Computed values

CsNa₂LaCl₆ in R3, rhombohedral was studied in PBEsol, where its εs equals 6.5.
Within r2SCAN, GeSi₂ in P-3m1, trigonal (remark: without LO-TO splitting) is found to have a top zone-centre optical mode of 496 1/cm.